tetragonal Ta4N3 (space group I4/mmm, tetragonal) / PBEsol on rescaled r2SCAN geometries / formation enthalpy -1.10 eV atom⁻¹
cubic Mo3Al (space group Pm-3n, cubic) / RPBE on r2SCAN geometries / formation enthalpy -0.23 eV atom⁻¹